First-principles data

LAK on r²SCAN geometries gives an O atom (bonded to 3 Ga; 2.70 Å from the defect) at an O vacancy holding one H (charge +1; as H on metal; the missing O was bonded to 3 Ga; nearest metals Ga at 1.8 Å, Ga at 2.2 Å, Ga at 2.3 Å, Ga at 3.1 Å and Ga at 3.6 Å) in Ga2O3 (amorphous) (remark: such values missed their lab check; a learned potential made the glass) a ¹⁷O C_Q of 4.33 MHz. LAK on r²SCAN geometries predicts that an O atom (bonded to 3 In; 2.63 Å from the defect) at an O vacancy with one H 2.1 Å away (charge -1; as H on metal; the missing O was bonded to 3 In and 1 Zn; the metals nearest to the vacant site are Zn at 1.7 Å, In at 1.7 Å, In at 2.1 Å, In at 2.6 Å and Zn at 3.6 Å) in a-In–Ga–Zn–O with cation ratio In:Ga:Zn = 2:1:2 (remark: such values missed their lab check; a learned potential made the glass; it may ionize in a larger cell; metals trap two of the electrons, and in HSE06 such forms are almost never as stable as charge +1) has a ¹⁷O C_Q of 3.18 MHz.